DFT results

Compound	Symmetry	Method	Result
beta-NaCaAlF6	-	r²SCAN	refractive indices for light polarised (across c) 1.383; refractive indices for light polarised (along c) 1.382
K6InTe4Cl	P63mc	r2SCAN and r2SCAN+rVV10	refractive indices for light polarised (across c) 1.977; refractive indices for light polarised (along c) 1.999
B3AsO6	C2	r²SCAN	refractive indices for light polarised (along b) 1.646; refractive indices for light polarised (at θ = 48° from z and φ = 0° from x) 1.713; refractive indices for light polarised (at θ = 42° from z and φ = 180° from x) 1.878
Ba4LaTiNb3O15	P3m1	r²SCAN	refractive indices for light polarised (across c) 2.262; refractive indices for light polarised (along c) 2.116